compound; theory; remark; adsorption energy E_ads (negative = bound) [eV]; formation energy ΔEf with respect to gaseous CH4 and H2 [eV]
cyclo[CH(CH3)CH2CH2CH2CH2]* on Ir(211); optB88-vdW//rev-vdW-DF2; the same calculation in rev-vdW-DF2 missed its lab check; -0.95; 3.07